When hexagonal boron nitride (+3% biaxial strain in the (0001) plane) is calculated with GW (G₀W₀@PBE), the theoretical band gap is 4.75 eV. Measurements on unstrained BN (hexagonal (α-BN), P63/mmc) find a band gap of 6.0 eV (approximate).
When Fe5Ni in Cmmm (+2.25% shear strain between [100] and [010]) is calculated with PBE, the theoretical band gap is 0.00 eV.